ReMoS₂Te₂ (Imm2), biaxially strained by +2% in the (010) plane, cell otherwise fixed by DFT-PBEsol → computed energy gap 0.00 eV
thulium nickel borocarbide (I4/mmm) by DFT-PBE → electronic density of states near the Fermi level (within about 0.2 eV) 1.358 states/eV per atom, spin polarisation of the electronic states near the Fermi level -78.15 %, maximum atom-resolved spin moment 1.422 Bohr magnetons